We ran GGA-PBEsol on Va(Pd)^0 (site 2 of 2) in Cu3Pd4Pt (Pmma, #51) (32 atoms per supercell) and found that its average DOS within approximately ±0.4 eV of the Fermi level is 0.980 states/eV per atom.